Calculated properties

HSE06 run on MnP-type IrSi, uniaxial [010] strain of +4.5%, laterally clamped finished: density of electronic states g(E) within roughly 0.2 eV on either side of the Fermi level = 0.370 states/eV per atom
HSEsol run on Ni3Sb (P63/mmc) finished: density of electronic states g(E) within roughly 0.2 eV on either side of the Fermi level = 0.459 states/eV per atom
PBEsol run on CsCl-type PdAl, uniaxial [111] strain of +1%, laterally clamped finished: density of electronic states g(E) within roughly 0.2 eV on either side of the Fermi level = 0.319 states/eV per atom, Fermi velocity averaged over the Fermi surface = 10.38 10⁵ m/s, strain energy per atom = 1.070 meV atom⁻¹, σ (uniaxial, tension positive) = 2.784 GPa
r²SCAN run on LiHf2Cl6 (P-31m), under an applied pressure of 1.5 GPa finished: density of electronic states g(E) within roughly 0.2 eV on either side of the Fermi level = 0.772 states/eV per atom
HSE06 run on Sc3Sb2Te (P-3m1), at the lattice parameters of Y3Sb2Te finished: density of electronic states g(E) within roughly 0.2 eV on either side of the Fermi level = 0.365 states/eV per atom, G_VRH = 26.69 GPa, Young's modulus (Voigt–Reuss–Hill average) = 63.56 GPa, single-crystal elastic constant C11 = 71.82 GPa, single-crystal elastic constant C12 = 17.20 GPa, single-crystal elastic constant C13 = 15.26 GPa
r²SCAN run on ordered Mg0.4Cd0.6Se0.2Te0.8 (I4mm) finished: density of electronic states g(E) within roughly 0.2 eV on either side of the Fermi level = 0.234 states/eV per atom
r²SCAN run on ordered PbMg0.5Zn0.5Te2 (Pmmm) finished: density of electronic states g(E) within roughly 0.2 eV on either side of the Fermi level = 0.181 states/eV per atom
r2SCAN+D3(BJ) run on V3Se4Te2 (P3m1) finished: density of electronic states g(E) within roughly 0.2 eV on either side of the Fermi level = 0.203 states/eV per atom, spin polarization P close to the Fermi level = 11.89 %, largest atomic spin magnetic moment = 1.200 Bohr magnetons
PBEsol run on RuNiAu5Al (Pmm2) finished: density of electronic states g(E) within roughly 0.2 eV on either side of the Fermi level = 0.861 states/eV per atom
SG4 run on Ni3Sn4 (C2/m), -3.6% uniaxial strain along [100], other dimensions held (remark: doubtful: the average over energy may be far from the value at the Fermi level itself, and can even change the other way) finished: density of electronic states g(E) within roughly 0.2 eV on either side of the Fermi level = 0.397 states/eV per atom
HISS run on InCo2AsP (Fmm2), on the lattice of MgCo2AsP finished: density of electronic states g(E) within roughly 0.2 eV on either side of the Fermi level = 0.456 states/eV per atom
LDA run on TiMoS2Se2 (P3m1), +1.5% [11-20] uniaxial strain finished: density of electronic states g(E) within roughly 0.2 eV on either side of the Fermi level = 0.297 states/eV per atom, strain energy per atom = 1.960 meV atom⁻¹, σ (uniaxial, tension positive) = 2.235 GPa
HSE06 run on Pd5PbAs (P4/mmm), biaxial ε∥ = -2.4%, (001) plane (remark: doubtful) finished: density of electronic states g(E) within roughly 0.2 eV on either side of the Fermi level = 0.216 states/eV per atom
LDA run on Nb4Zn3 (P6/mmm), at the lattice parameters of Nb4Al3 (remark: doubtful) finished: density of electronic states g(E) within roughly 0.2 eV on either side of the Fermi level = 0.667 states/eV per atom
LDA run on LuAl2 (P6/mmm) finished: density of electronic states g(E) within roughly 0.2 eV on either side of the Fermi level = 0.375 states/eV per atom, Fermi velocity averaged over the Fermi surface = 6.196 10⁵ m/s
OFR2 run on Pd4Cu3Sn2 (C2/m), +2% biaxial strain in the (100) plane finished: density of electronic states g(E) within roughly 0.2 eV on either side of the Fermi level = 0.298 states/eV per atom
r²SCAN run on La3Ag3Si2Ge (P-62m), at the lattice parameters of Gd3Ag3Si2Ge finished: density of electronic states g(E) within roughly 0.2 eV on either side of the Fermi level = 0.176 states/eV per atom, G_VRH = 46.72 GPa, Young's modulus (Voigt–Reuss–Hill average) = 123.8 GPa, single-crystal elastic constant C11 = 151.9 GPa, single-crystal elastic constant C12 = 79.06 GPa, single-crystal elastic constant C13 = 108.2 GPa
AM05 run on CrWN2 (Pmm2), (001) biaxial strain, ε∥ = +1.6%, ε⊥ = 0 finished: density of electronic states g(E) within roughly 0.2 eV on either side of the Fermi level = 0.670 states/eV per atom, Fermi velocity averaged over the Fermi surface = 3.184 10⁵ m/s
r2SCAN+rVV10 run on C15 ScNi2, +1% [001] uniaxial strain finished: density of electronic states g(E) within roughly 0.2 eV on either side of the Fermi level = 0.684 states/eV per atom, strain energy per atom = 0.576 meV atom⁻¹, σ (uniaxial, tension positive) = 1.406 GPa
PBEsol run on CuSn2Te3 (Immm), +1.2% [100] uniaxial strain finished: density of electronic states g(E) within roughly 0.2 eV on either side of the Fermi level = 0.382 states/eV per atom, strain energy per atom = 0.705 meV atom⁻¹, σ (uniaxial, tension positive) = 0.681 GPa
LDA run on ReCoIn (I4mm), at the lattice parameters of MnCoIn finished: density of electronic states g(E) within roughly 0.2 eV on either side of the Fermi level = 0.983 states/eV per atom, Fermi velocity averaged over the Fermi surface = 2.688 10⁵ m/s
r²SCAN run on Pd4AuCuSn4 (Pm) finished: density of electronic states g(E) within roughly 0.2 eV on either side of the Fermi level = 0.322 states/eV per atom
HSE06 run on HfCu2Zn (P4/mmm), at the lattice parameters of TiCu2Zn finished: density of electronic states g(E) within roughly 0.2 eV on either side of the Fermi level = 0.497 states/eV per atom, Fermi velocity averaged over the Fermi surface = 7.201 10⁵ m/s
PBEsol run on Pt3Mn4 (R3), under an applied pressure of 5 GPa (remark: not the ground state; doubtful: the cells may be in different spin or electronic states, so their differences needn't come from the stated change) finished: density of electronic states g(E) within roughly 0.2 eV on either side of the Fermi level = 1.075 states/eV per atom, spin polarization P close to the Fermi level = 6.39 %, largest atomic spin magnetic moment = 2.948 Bohr magnetons